HfZrO4 [Pc], Al on Hf's site next to N on O's site, polar orthorhombic phase, Hf and Zr in alternate (001) planes, charge +1, spin 1/2, on the O site with 2 Hf and 1 Zr at a mean 2.11 Å, about C1 symmetry, nucleus: Zr with 6 O at 2.03 to 2.22 Å and 1 N at 2.36 Å, 2.36 Å from the atom with the most spin
functional: PBEsol on HSE06 geometries
remark: the isotropic part is numerically unsure by about 3 MHz; the isotropic part lacks core polarization
⁹¹Zr isotropic hyperfine coupling constant: 7.61 MHz

sapphire (Al2O3), zirconium substituting for aluminum complexed with hafnium substituting for aluminum, charge +1, spin 1/2, about C3 symmetry, nucleus: Zr with 6 O at 2.02 to 2.18 Å, part of the defect and with the most spin
functional: DD-PBE0 on HSE06 geometries
remark: hardly checked against measurements for such a metal; much of the isotropic part may be the PAW potential's error; the isotropic part is numerically unsure by about 3 MHz; the orbital term is left out, and may be large; the isotropic part lacks core polarization
⁹¹Zr isotropic hyperfine coupling constant: 41.6 MHz

monoclinic ZrO2 [P21/c], fluorine interstitial defect complexed with fluorine substituting for oxygen, charge -1, spin 1/2, on the O site with 3 Zr at a mean 2.09 Å, about C1 symmetry, nucleus: Zr with 6 O at 2.13 to 2.30 Å and 2 F at 2.31 to 2.52 Å, with the most spin
functional: DD-PBE0 on HSE06 geometries
remark: hardly checked against measurements for such a metal; much of the isotropic part may be the PAW potential's error; the isotropic part is numerically unsure by about 3 MHz; the orbital term is left out, and may be large; the isotropic part lacks core polarization
⁹¹Zr isotropic hyperfine coupling constant: 107 MHz

monoclinic HfO2 [P21/c], Zr on Hf's site next to interstitial O, charge +1, spin 1/2, about C1 symmetry, nucleus: Zr with 8 O at 2.10 to 2.29 Å, part of the defect, 2.18 Å from the atom with the most spin
functional: r²SCAN on HSE06 geometries
remark: this charge is never the stable one; the isotropic part is numerically unsure by about 3 MHz; the isotropic part lacks core polarization; in a test radical the isotropic part was over 25% off the all-electron value
⁹¹Zr isotropic hyperfine coupling constant: 8.72 MHz

wurtzite AlN [P63mc], zirconium substituting for aluminum complexed with sulfur substituting for nitrogen, charge -1, spin 1/2, about C1 symmetry, nucleus: Zr with 4 N at 2.13 to 2.50 Å and 1 S at 2.42 Å, part of the defect and with the most spin
functional: r²SCAN on HSE06 geometries
remark: hardly checked against measurements for such a metal; the ground state is unsure; much of the isotropic part may be the PAW potential's error; the isotropic part is numerically unsure by about 3 MHz; the orbital term is left out, and may be large; the isotropic part lacks core polarization; in a test radical the isotropic part was over 25% off the all-electron value
⁹¹Zr isotropic hyperfine coupling constant: 43.0 MHz

alpha-quartz SiO2, zirconium substituting for silicon complexed with germanium substituting for silicon, charge -1, spin 1/2, about C1 symmetry, nucleus: Zr with 5 O at 1.92 to 2.57 Å, part of the defect, 3.15 Å from the atom with the most spin
functional: r²SCAN on HSE06 geometries
remark: a lower, rearranged state exists; the isotropic part is numerically unsure by about 3 MHz; the isotropic part lacks core polarization; in a test radical the isotropic part was over 25% off the all-electron value
⁹¹Zr isotropic hyperfine coupling constant: -3.19 MHz